Calculated properties

With r²SCAN+rVV10, we obtain for a surface Ru atom (bonded to H and 9 Ru, and to Ru of the adsorbate; 1.2 Å below the adsorbate-free surface's top heavy atom) beside intact adsorbed (benzene)(1,3-cyclohexadiene)ruthenium on Ru(0001) slab with an ordered (2×2) overlayer of O adatoms in threefold hcp positions (¼ monolayer) (adsorbed at an areal density of 0.99/nm²) (remark: partly dissociated, with a bond stretched by over 18%; at best metastable, as a reacted form is lower) a Ru–H bond length of 2.03 Å, a minimum Ru–Ru bond length of 2.56 Å, a largest bond length d(Ru–Ru) of 2.74 Å and a Ru–Ru bond length to the adsorbate of 2.88 Å.